Computed values

monoclinic In2Al2PAs3 (010) surface (Cm), 8.2 Å thick film
functional: DFT-LDA
γ_surf: 0.73 J/m^2

Mo2S3Se (P2/m)
functional: HSE06@PBE
calculated smallest direct gap: 1.749 eV

tetragonal CuInTe2 (copper indium telluride) (I-42d), (110) face, 4.5 Å thick film
functional: DFT (PBE)
average nearest-neighbor distance: 2.608 Å
separation of the film's two opposite outermost atomic planes: 2.777 Å
minimum nearest-neighbour distance: 2.532 Å

HfZr3S8 (P1), neutral F interstitial, 24-atom cell
functional: DFT (PBEsol)
max. displacement of host atoms: 1.364 Å